DFT results

At the r²SCAN on HSE06 geometries level, the N_Si–Au_Si center in Si (charge +1, spin 1/2, about C1 symmetry, nucleus: Au with 3 Si at 2.42 to 2.44 Å, part of the defect, 2.42 Å from the atom with the most spin) (remark: transition-metal guests' couplings missed their lab check; the orbital term is left out, and may be large) shows an isotropic hyperfine parameter a for ¹⁹⁷Au of -55.9 MHz and a ¹⁹⁷Au anisotropic hyperfine coupling b (A∥ = a + 2b) of 17.8 MHz. At the r²SCAN on HSE06 geometries level, Au_Hf in m-HfO2 (charge 0, spin 1/2, about C1 symmetry, nucleus: Au with 4 O at 1.94 to 2.01 Å, part of the defect, 3.01 Å from the atom with the most spin) (remark: transition-metal guests' couplings missed their lab check; this charge is never the stable one) shows an isotropic hyperfine parameter a for ¹⁹⁷Au of 6.30 MHz and a ¹⁹⁷Au anisotropic hyperfine coupling b (A∥ = a + 2b) of 0.62 MHz. At the PBEsol on HSE06 geometries level, Au_i in beta-Si3N4 (charge 0, spin 1/2, about C3h symmetry, nucleus: Au with 9 N at 2.54 to 2.88 Å and 3 Si at 2.70 Å, part of the defect and with the most spin) (remark: transition-metal guests' couplings missed their lab check) shows an isotropic hyperfine parameter a for ¹⁹⁷Au of 2398 MHz and a ¹⁹⁷Au anisotropic hyperfine coupling b (A∥ = a + 2b) of 0.72 MHz.